Calculated properties

crystal & space group & case & functional & remark & resistivity from phonons at 300 K (in the basal plane) [μΩ cm] & resistivity from phonons at 300 K (along c) [μΩ cm] & electron-phonon coupling constant λ & electrons' mean free path at 300 K [nm] \\
\hline
Hf2Sb & I4/mmm & - & DFT-PBEsol & - & 47.88 & 24.52 & 0.449 & 3.951 \\
Sc$_{2}$SiTe & R3m, no. 160 & constrained to the Sc$_{2}$GeTe lattice & DFT-PBEsol & - & 34.20 & 29.14 & 0.188 & 11.60 \\
Sc2TeS & P63/mmc & on the lattice of Y2TeS & DFT-PBEsol & doubtful & 47.94 & 118.1 & 0.183 & 8.418 \\
AuPt$_{2}$ & I4/mmm, no. 139 & - & DFT-r2SCAN & - & 12.07 & 14.22 & 0.426 & 7.367 \\
Al$_{6}$ScY & P$\bar{6}$m2, no. 187 & - & DFT-r2SCAN & - & 21.86 & 12.33 & 0.306 & 10.20 \\
Ni$_{2}$HfSi$_{2}$ & I4/mmm, no. 139 & +2% strain along the [001] axis, no transverse cell relaxation & DFT-PBEsol & - & 16.33 & 8.881 & 0.287 & 8.477 \\
Cu$_{3}$NiY$_{4}$ & P4/mmm, no. 123 & - & DFT-r2SCAN & - & 21.73 & 24.23 & 0.447 & 5.134 \\
L10 PdAg & - & 1:1 superlattice & DFT-r2SCAN & - & 2.098 & 2.045 & 0.108 & 53.72 \\